According to DFT (PBEsol), the (11-20) surface of hexagonal-diamond Ge (P63/mmc) (8.0 Å film, hydrogen-capped) has an excess energy per unit surface area vs. the bulk and free H2 molecules of 0.366 J/m^2. At the DFT (PBE) level, the (110) silicon-III surface (H-capped slab of thickness 7.1 Å) shows an excess energy per unit surface area vs. the bulk and free H2 molecules of 0.094 J/m^2. According to r2SCAN meta-GGA, the (11-20) trigonal ordered Si0.5Ge0.5 surface (P3m1, No. 156) (H-capped slab of thickness 4.0 Å) has an excess energy per unit surface area vs. the bulk and free H2 molecules of 0.211 J/m^2. According to PET-OMat-S (machine-learned potential), the (10-10) surface of 4H-SiC (P63mc) (8.0 Å film, hydrogen-capped) has an excess energy per unit surface area vs. the bulk and free H2 molecules of -0.166 J/m^2.